Relaxed structures from a DFT study of N on O's site next to Sc on Hf's site in HfZrO4 (Pc); polar orthorhombic phase, Hf and Zr in alternate (001) planes, at a 3-fold site of O

They can include metastable forms, forms that only their symmetry keeps from distorting, and reference structures, such as a clean host or a free molecule. Many lattices were held, and may come from another functional. Learned potentials proposed many of the starting structures, and made any amorphous part.

A supercell with the defect (15 Hf, 1 N, 63 O, 1 Sc and 16 Zr atoms, charge +1, net moment 1 μB), relaxed in r2SCAN:
96
Lattice="10.5309 0 -0.0159 -0.0154 5.0511 10.1562 5.2654 -10.1022 -0.008" pbc="T T T"
Hf 10.711 -8.928 0.009
Hf 8.08 -6.218 -0.008
Hf 5.458 -3.894 0.001
Hf 2.813 -1.189 -0.001
Hf 8.079 -1.157 0.008
O 11.942 -5.252 1.221
O 1.436 -0.151 1.219
O 9.304 0.258 1.229
O 6.685 -5.24 1.257
O 4.04 -4.859 1.254
O 9.329 -4.843 1.25
O 6.695 -0.196 1.296
O 4.056 0.183 1.277
O 11.279 -2.875 1.711
O 5.963 -7.919 1.779
O 11.226 -7.941 1.844
O 8.605 -7.19 1.81
O 13.841 -7.201 1.814
O 5.959 -2.886 1.823
O 3.307 -2.167 1.834
O 8.651 -2.158 1.838
Zr 13.008 -3.93 2.445
Zr 10.468 -1.121 2.38
Zr 5.112 -6.238 2.532
Zr 10.38 -6.201 2.546
Zr 7.759 -3.864 2.523
Zr 5.099 -1.185 2.531
Zr 2.489 1.222 2.528
Zr 7.745 1.181 2.552
O 11.83 -5.251 3.793
O 6.473 -5.218 3.816
O 9.1 -4.866 3.82
O 3.849 -4.827 3.816
O 6.448 -0.183 3.845
O 1.264 -0.115 3.769
O 9.145 -0.022 3.814
O 3.88 0.246 3.825
N 10.73 -2.358 4.197
O 15.052 -7.283 4.306
O 12.091 -2.663 4.322
O 7.171 -7.892 4.356
O 9.833 -7.191 4.386
O 7.243 -2.826 4.353
O 4.441 -2.217 4.352
O 7.206 2.144 4.406
Hf 8.053 -6.219 5.082
Hf 13.347 -6.22 5.051
Hf 5.439 -3.874 5.07
Hf 2.854 -1.057 5.093
Hf 7.94 -1.097 5.143
Hf 5.427 1.223 5.083
Hf 10.697 1.157 5.058
Sc 10.673 -4.16 5.245
O 6.665 -5.232 6.331
O 14.589 -4.862 6.302
O 11.919 -0.211 6.304
O 4.035 0.188 6.333
O 9.288 0.185 6.322
O 11.972 -5.328 6.382
O 9.259 -4.951 6.414
O 6.649 -0.169 6.364
O 8.628 -2.215 6.773
O 5.969 -2.855 6.857
O 3.303 -2.172 6.856
O 5.932 2.139 6.933
O 0.666 2.151 6.877
O 3.308 2.84 6.898
O 8.592 2.883 6.884
O 11.208 -2.951 6.986
Zr 15.629 -6.236 7.593
Zr 7.742 -3.886 7.61
Zr 12.982 -3.872 7.616
Zr 5.083 -1.187 7.632
Zr 10.366 -1.227 7.598
Zr 2.445 1.178 7.624
Zr 7.744 1.213 7.637
Zr 10.359 -6.273 7.669
O 11.748 -5.254 8.929
O 6.486 -5.238 8.874
O 9.109 -4.867 8.924
O 14.386 -4.871 8.87
O 6.482 -0.192 8.896
O 11.745 -0.214 8.87
O 3.847 0.186 8.893
O 9.112 0.174 8.88
O 7.162 -2.842 9.406
O 4.519 -2.189 9.42
O 9.789 -2.2 9.434
O 1.896 2.185 9.417
O 9.793 2.866 9.436
O 12.443 -2.885 9.471
O 7.173 2.191 9.465
O 4.529 2.85 9.483
Hf 5.433 -3.86 10.111
Hf 13.318 -1.189 10.128
Hf 10.686 1.163 10.11

A supercell with the defect (15 Hf, 1 N, 63 O, 1 Sc and 16 Zr atoms, charge +1, net moment 1 μB), relaxed in HSE06:
96
Lattice="10.5309 0 -0.0159 -0.0154 5.0511 10.1562 5.2654 -10.1022 -0.008" pbc="T T T"
Hf 10.706 -8.922 0.021
Hf 8.077 -6.223 0
Hf 13.331 -6.247 -0.021
Hf 5.457 -3.887 0.013
Hf 2.811 -1.196 0.011
Hf 8.076 -1.16 0.017
O 11.953 -5.243 1.225
O 1.442 -0.144 1.229
O 9.314 0.248 1.234
O 6.696 -5.228 1.265
O 4.049 -4.87 1.263
O 9.339 -4.854 1.257
O 6.705 -0.185 1.305
O 4.065 0.17 1.287
O 11.298 -2.858 1.695
O 5.975 -7.903 1.766
O 11.237 -7.927 1.834
O 8.617 -7.208 1.794
O 13.852 -7.217 1.803
O 5.973 -2.869 1.812
O 3.324 -2.187 1.821
O 8.667 -2.174 1.825
Zr 13.01 -3.937 2.448
Zr 10.469 -1.119 2.385
Zr 5.109 -6.242 2.543
Zr 7.757 -3.862 2.533
Zr 5.096 -1.188 2.542
Zr 2.484 1.225 2.54
Zr 10.376 -6.203 2.553
Zr 7.742 1.182 2.563
O 6.459 -5.204 3.818
O 11.819 -5.246 3.792
O 9.087 -4.878 3.823
O 3.837 -4.841 3.817
O 1.246 -0.102 3.772
O 9.127 -0.039 3.813
O 3.865 0.236 3.831
O 6.434 -0.171 3.852
N 10.759 -2.378 4.175
O 7.162 -7.877 4.338
O 15.042 -7.295 4.292
O 7.241 -2.813 4.336
O 12.103 -2.659 4.305
O 4.439 -2.222 4.341
O 9.823 -7.202 4.369
O 7.196 2.154 4.394
Hf 8.052 -6.223 5.092
Hf 13.344 -6.223 5.059
Hf 5.437 -3.869 5.08
Hf 2.858 -1.061 5.109
Hf 5.424 1.231 5.093
Hf 10.698 1.165 5.07
Hf 7.931 -1.097 5.156
Sc 10.676 -4.154 5.258
O 6.676 -5.218 6.337
O 14.599 -4.872 6.307
O 11.933 -0.193 6.311
O 4.047 0.175 6.341
O 9.297 0.174 6.327
O 11.981 -5.313 6.388
O 9.269 -4.961 6.424
O 6.658 -0.154 6.376
O 5.982 -2.836 6.843
O 3.318 -2.185 6.85
O 8.639 -2.23 6.76
O 0.679 2.171 6.864
O 5.944 2.158 6.92
O 3.321 2.823 6.883
O 8.601 2.869 6.872
O 11.224 -2.93 6.97
Zr 15.622 -6.237 7.601
Zr 7.74 -3.885 7.617
Zr 12.976 -3.866 7.626
Zr 5.083 -1.189 7.642
Zr 10.362 -1.228 7.605
Zr 2.443 1.182 7.635
Zr 7.74 1.219 7.647
Zr 5.09 3.827 7.688
O 6.468 -5.223 8.876
O 11.73 -5.241 8.933
O 9.091 -4.881 8.929
O 14.368 -4.882 8.872
O 6.465 -0.178 8.902
O 11.728 -0.2 8.871
O 3.83 0.171 8.895
O 9.095 0.163 8.883
O 7.151 -2.83 9.388
O 4.508 -2.201 9.407
O 9.778 -2.213 9.415
O 1.885 2.197 9.4
O 7.16 2.205 9.45
O 9.781 2.855 9.418
O 12.431 -2.874 9.457
O 4.516 2.836 9.466
Hf 5.431 -3.855 10.12
Hf 10.683 1.17 10.119

A supercell with the defect (15 Hf, 1 N, 63 O, 1 Sc and 16 Zr atoms, charge +1, net moment 1 μB), relaxed in PBEsol:
96
Lattice="10.5309 0 -0.0159 -0.0154 5.0511 10.1562 5.2654 -10.1022 -0.008" pbc="T T T"
Hf 10.711 -8.929 0.008
Hf 8.08 -6.22 -0.008
Hf 5.46 -3.894 -0.001
Hf 2.814 -1.191 -0.001
Hf 8.08 -1.157 0.007
O 11.941 -5.254 1.225
O 1.435 -0.151 1.227
O 9.3 0.258 1.236
O 6.685 -5.24 1.265
O 4.04 -4.86 1.259
O 9.329 -4.844 1.258
O 6.693 -0.196 1.302
O 4.055 0.18 1.285
O 11.288 -2.872 1.71
O 5.966 -7.917 1.778
O 11.23 -7.937 1.841
O 8.609 -7.195 1.808
O 13.845 -7.203 1.812
O 5.964 -2.882 1.82
O 3.314 -2.174 1.832
O 8.656 -2.163 1.834
Zr 13.011 -3.937 2.44
Zr 10.467 -1.122 2.381
Zr 5.11 -6.238 2.532
Zr 10.378 -6.2 2.545
Zr 7.757 -3.866 2.523
Zr 5.098 -1.185 2.531
Zr 2.486 1.219 2.527
Zr 7.743 1.18 2.55
O 6.472 -5.22 3.82
O 11.829 -5.246 3.793
O 9.095 -4.868 3.822
O 3.848 -4.825 3.818
O 6.447 -0.183 3.848
O 1.264 -0.12 3.773
O 9.145 -0.022 3.818
O 3.882 0.251 3.827
N 10.737 -2.369 4.18
O 15.053 -7.28 4.302
O 7.243 -2.828 4.349
O 12.083 -2.663 4.324
O 4.44 -2.213 4.347
O 7.172 -7.897 4.351
O 9.835 -7.187 4.381
O 7.208 2.144 4.399
Hf 13.346 -6.217 5.05
Hf 8.052 -6.22 5.081
Hf 5.441 -3.872 5.07
Hf 2.858 -1.052 5.093
Hf 7.94 -1.097 5.146
Hf 5.43 1.226 5.082
Hf 10.697 1.156 5.056
Sc 10.668 -4.157 5.242
O 6.663 -5.231 6.338
O 14.586 -4.861 6.308
O 11.918 -0.209 6.313
O 4.035 0.19 6.34
O 9.287 0.184 6.331
O 11.97 -5.326 6.387
O 9.257 -4.949 6.421
O 6.648 -0.165 6.371
O 8.625 -2.216 6.778
O 5.972 -2.851 6.856
O 3.308 -2.175 6.853
O 5.936 2.144 6.93
O 0.669 2.156 6.873
O 3.312 2.837 6.895
O 8.593 2.88 6.881
O 11.209 -2.946 6.981
Zr 15.624 -6.234 7.591
Zr 7.737 -3.888 7.611
Zr 12.977 -3.873 7.612
Zr 5.078 -1.186 7.63
Zr 10.361 -1.227 7.598
Zr 2.439 1.177 7.622
Zr 7.741 1.212 7.636
Zr 10.355 -6.271 7.667
O 11.745 -5.255 8.931
O 6.483 -5.24 8.878
O 9.106 -4.867 8.928
O 14.383 -4.87 8.872
O 6.48 -0.195 8.898
O 11.741 -0.214 8.872
O 3.843 0.186 8.894
O 9.109 0.174 8.884
O 7.162 -2.846 9.403
O 4.519 -2.188 9.415
O 9.788 -2.199 9.429
O 1.896 2.181 9.413
O 9.793 2.868 9.429
O 12.442 -2.888 9.463
O 7.174 2.188 9.46
O 4.529 2.851 9.476
Hf 5.432 -3.862 10.111
Hf 13.318 -1.191 10.124
Hf 10.685 1.163 10.109

A supercell with the defect (15 Hf, 1 N, 63 O, 1 Sc and 16 Zr atoms, charge +1, net moment 1 μB), relaxed in RPBE:
96
Lattice="10.5309 0 -0.0159 -0.0154 5.0511 10.1562 5.2654 -10.1022 -0.008" pbc="T T T"
Hf 10.713 -8.931 -0.003
Hf 8.082 -1.158 -0.001
O 11.926 -5.269 1.217
O 4.026 -4.848 1.247
O 9.316 -4.831 1.247
O 1.426 -0.161 1.216
O 9.291 0.267 1.23
O 6.671 -5.253 1.254
O 6.681 -0.209 1.29
O 4.043 0.194 1.272
O 11.265 -2.889 1.728
O 5.952 -7.929 1.799
O 8.593 -7.175 1.834
O 13.83 -7.191 1.835
O 5.948 -2.898 1.842
O 11.215 -7.953 1.865
O 3.291 -2.155 1.858
O 8.638 -2.147 1.86
Zr 13.003 -3.935 2.431
Zr 10.462 -1.126 2.378
Zr 5.107 -6.233 2.521
Zr 10.379 -6.198 2.537
Zr 7.758 -3.869 2.513
Zr 5.095 -1.184 2.518
Zr 2.487 1.218 2.515
Zr 7.742 1.174 2.543
O 11.837 -5.252 3.783
O 6.483 -5.235 3.807
O 9.11 -4.851 3.81
O 3.853 -4.804 3.807
O 6.46 -0.203 3.833
O 1.275 -0.127 3.759
O 9.159 -0.004 3.808
O 3.894 0.263 3.813
N 10.703 -2.341 4.214
O 15.074 -7.255 4.322
O 12.062 -2.668 4.345
O 7.193 -7.918 4.375
O 9.859 -7.166 4.407
O 7.263 -2.852 4.37
O 4.453 -2.2 4.362
O 7.231 2.123 4.419
Hf 13.346 -6.215 5.041
Hf 10.697 1.157 5.048
Hf 8.052 -6.219 5.071
Hf 5.443 -3.874 5.059
Hf 2.853 -1.051 5.078
Hf 7.953 -1.105 5.131
Hf 5.433 1.221 5.072
Sc 10.658 -4.159 5.229
O 6.648 -5.247 6.327
O 14.571 -4.848 6.298
O 11.906 -0.224 6.302
O 4.023 0.202 6.329
O 9.28 0.192 6.32
O 11.955 -5.339 6.373
O 9.243 -4.937 6.408
O 6.641 -0.186 6.355
O 8.619 -2.208 6.795
O 5.957 -2.87 6.878
O 3.291 -2.165 6.866
O 11.185 2.139 6.883
O 3.298 2.854 6.921
O 8.58 2.893 6.902
O 11.192 -2.967 7.008
O 5.922 2.123 6.953
Zr 15.624 -6.232 7.58
Zr 7.736 -3.892 7.601
Zr 12.978 -3.878 7.603
Zr 5.079 -1.186 7.619
Zr 10.367 -1.227 7.59
Zr 2.443 1.173 7.613
Zr 7.744 1.205 7.624
Zr 10.357 -6.268 7.654
O 6.498 -5.258 8.866
O 11.761 -5.273 8.916
O 9.122 -4.853 8.913
O 14.398 -4.856 8.86
O 6.495 -0.212 8.882
O 11.759 -0.232 8.86
O 3.86 0.2 8.881
O 9.124 0.185 8.869
O 7.184 -2.866 9.423
O 4.54 -2.169 9.433
O 1.919 2.158 9.435
O 12.466 -2.909 9.483
O 9.81 -2.178 9.454
O 7.198 2.164 9.481
O 4.553 2.872 9.498
O 9.815 2.888 9.45
Hf 5.434 -3.866 10.104
Hf 8.066 -1.166 10.14
Hf 13.32 -1.189 10.116
Hf 5.446 1.155 10.143
Hf 10.687 1.16 10.097
Hf 2.799 3.863 10.144
